First-principles data

Sb substituting on the Si site at the (211) twin interface in C11b-type MoSi2, 1 solute atom per 0.85 nm²
functional: DFT (PBEsol)
remark: not checked against measurements
solute segregation energy to the energetically preferred site from a substitutional site in bulk MoSi2 (negative if bound): -1.07 eV